| Crystal | Symmetry | Case | Theory | Remark | Result |
|---|---|---|---|---|---|
| orthorhombic Ta2CuO6 | - | temperature: 300 | Boltzmann equation in r2SCAN+U | without scattering by spins | mean lattice thermal conductivity in r2SCAN+U at 300 K 9.29 W/(m K) |
| VMg4O5 | R-3m, no. 166 | temperature: 300 | Boltzmann equation in r2SCAN+U | without scattering by spins | mean lattice thermal conductivity in r2SCAN+U at 300 K 26.1 W/(m K); lattice thermal conductivity in its worst direction at 300 K by the Boltzmann equation in r2SCAN+U 17.21 W/(m K); ratio of the best direction's lattice thermal conductivity to the worst's at 300 K by the Boltzmann equation in r2SCAN+U 1.77 |